First-principles data

* Hg2Zn2Se3Te (space group P-4m2), neutral Se-on-Te antisite, 32-atom cell: HISS calculated E_LUMO − E_HOMO 0.807 eV
* lead tin sulfide Pb₃Sn₂S₅ (space group C2/m), point defect Se_S (next to 6 Pb), 1 in 15: GGA-PBEsol calculated E_LUMO − E_HOMO 0.000 eV
* AlPS₃Se (space group P1), point defect Br_S (site 2 of 3), 1 in 18: rev-vdW-DF2 calculated E_LUMO − E_HOMO 0.361 eV
* Ga₅PAs₂Sb₂ (space group P1), point defect Va_As[0] (site 1 of 2), 30-atom cell: GGA-PBEsol calculated E_LUMO − E_HOMO 0.000 eV
* In8PAs6Sb (space group Cm), neutral In vacancy (site 3 of 8), 32-atom cell: GGA-PBEsol (remark: doubtful: it relaxed to a cell whose proportions differ from the given one's by over 8%) calculated E_LUMO − E_HOMO 0.000 eV
* RaB₂SnO₆ (space group R3̄), point defect Va_Sn[0], 40-atom cell: GGA-PBEsol (remark: doubtful: the cell's symmetry or starting geometry may have kept it from a lower structure) calculated E_LUMO − E_HOMO 0.000 eV
* InSbCl₆ (space group P312), point defect Va_Cl[0], 24-atom cell: RS-DDH calculated E_LUMO − E_HOMO 2.193 eV, total magnetic moment per cell 1 Bohr magnetons, largest single-site spin moment (m_max) 0.265 Bohr magnetons
* Ga3NPAs (space group P3m1), S substituting for As (site 1 of 2), 1 in 8: GGA-PBEsol (remark: doubtful: the moment doesn't fit the electron count, so bands are partly filled on this k-mesh) calculated E_LUMO − E_HOMO 0.000 eV
* Mg₂Ga₂S₂Se₃, point defect Cl_S in a sheet, 12.5% Cl: HSE06 hybrid DFT calculated E_LUMO − E_HOMO 0.000 eV
* ordered Hf₀.₇₅Ti₀.₂₅S₂ (space group P2), point defect Sn_Hf (site 2 of 3), 1 in 6: GGA-PBEsol calculated E_LUMO − E_HOMO 0.141 eV, calculated largest energy gap near the Fermi level 0.260 eV
* Li-Mg-Cd-Bi compound Li₂MgCdBi₂ (space group P4̄m2), point defect Ag_Mg, 1 in 4: AM05 calculated E_LUMO − E_HOMO 0.000 eV
* Na₆S₂O₉ (space group I4/mmm), point defect N_O (6-fold site), 1 in 18: HSE06 hybrid DFT calculated E_LUMO − E_HOMO 1.980 eV, total magnetic moment per cell 1 Bohr magnetons, largest single-site spin moment (m_max) 0.567 Bohr magnetons
* chalcopyrite zinc tin arsenide (space group I4̄2d), point defect Ta_Zn, 1 in 8: r²SCAN+D3(BJ) (remark: doubtful: the moment doesn't fit the electron count, so bands are partly filled on this k-mesh) calculated E_LUMO − E_HOMO 0.000 eV
* Ga₄Al₄N₇P (space group Cm), point defect Ga_Al[0] (site 4 of 4), 32-atom cell: PBEsol+D3(BJ) calculated E_LUMO − E_HOMO 0.000 eV
* titanite-type CaGe2O5 (space group C2/c), Cu substituting for Ca, 1 in 4: r²SCANh calculated E_LUMO − E_HOMO 2.812 eV, total magnetic moment per cell 1 Bohr magnetons, largest single-site spin moment (m_max) 0.744 Bohr magnetons
* CdAs2 (space group I4122), Br substituting for As, 1 in 16: r2SCAN meta-GGA calculated E_LUMO − E_HOMO 0.000 eV
* indium aluminum antimonide In₆AlSb₇ (space group I4̄m2): AM05 calculated E_LUMO − E_HOMO 0.000 eV
* Li2CrO4 (space group R-3), N substituting for O (site 3 of 4), 1 in 24: PBEsol+U calculated E_LUMO − E_HOMO 0.571 eV
* In₃Ga₃As₅Sb (space group Pmm2), point defect Pb_In (next to 4 As), 1 in 6: HSE06 hybrid DFT calculated E_LUMO − E_HOMO 0.000 eV
* CrAsSe (space group Pca21), neutral Cr-on-Se antisite, 24-atom cell: HSE06 hybrid DFT (remark: doubtful: the moment doesn't fit the electron count, so bands are partly filled on this k-mesh) calculated E_LUMO − E_HOMO 0.000 eV, total magnetic moment per cell 20.26 Bohr magnetons, largest single-site spin moment (m_max) 3.690 Bohr magnetons
* Pb₃Sn₂S₄Se (space group Imm2), point defect Pbᵢ[0], 30-atom cell: WC calculated E_LUMO − E_HOMO 0.000 eV
* WMoS₂Se₂ (space group Pmm2), point defect Mo_Se[0] (next to 2 Mo and 1 W), 24-atom cell: rVV10 calculated E_LUMO − E_HOMO 0.000 eV
* stannite-type Cu₂HgSiTe₄, point defect Ta_Hg, 1 in 5: optB88-vdW calculated E_LUMO − E_HOMO 0.000 eV
* potassium gold manganese bromide K₂AuMnBr₆ (space group P1̄): HSE06 hybrid DFT calculated E_LUMO − E_HOMO 1.340 eV, largest single-site spin moment (m_max) 4.067 Bohr magnetons
* rubidium potassium cadmium arsenide RbKCd₂As₂ (space group P3̄m1): MS0 calculated E_LUMO − E_HOMO 0.000 eV
* stannite Cu2ZnGeSe4 (space group I-42m): GGA-PBEsol calculated E_LUMO − E_HOMO 0.000 eV, calculated largest energy gap near the Fermi level 0.275 eV [lab value: Cu2ZnGeSe4 (phase not stated): band gap = 1.57 eV (300 K, direct, average or recommended value)]
* Ga₃As₂Sb (space group R3): r2SCAN meta-GGA calculated E_LUMO − E_HOMO 0.067 eV
* indium gallium aluminum phosphide In₃Ga₃Al₂P₈ (space group P4̄), point defect P_Ga[0] (site 2 of 2), 32-atom cell: GGA-PBEsol calculated E_LUMO − E_HOMO 0.000 eV
* Ga₅AlP₅As (space group P3m1), point defect As_Ga[0] (site 3 of 5), 48-atom cell: DFT-LDA calculated E_LUMO − E_HOMO 0.049 eV
* AgNCO (space group P21/m), Ru substituting for Ag, 1 in 8: vdW-DF2 calculated E_LUMO − E_HOMO 0.457 eV
* 2H-silicon carbide (space group P6₃mc), point defect Pd_Si, 1 in 24: evGW0@r²SCAN calculated E_LUMO − E_HOMO 1.263 eV
* InAlSb2 (space group R3m), Ge substituting for Al (site 2 of 2), 1 in 8: HSE06 hybrid DFT calculated E_LUMO − E_HOMO 0.000 eV